| Formula | Case | Functional | WBI(Al–Sb_leaving) | Central Al atomic charge (IAO) [e] | IAO charge on the leaving Sb [e] | Wiberg bond order of the new Al–F bond |
|---|---|---|---|---|---|---|
| first intermediate in the cleavage of the Al–Sb bond of the AlSb cluster model Al(OH)2(H2O)-SbH2 by HF in aqueous solution | 3 further explicit waters, etchant at 1 mol/L, a path on which the metal first binds the new group; at this point: with the bond whole and a new group other than water on the metal | ωB97M-V/SMD//B3LYP-D4 | 0.89 | 1.29 | -0.07 | 0.56 |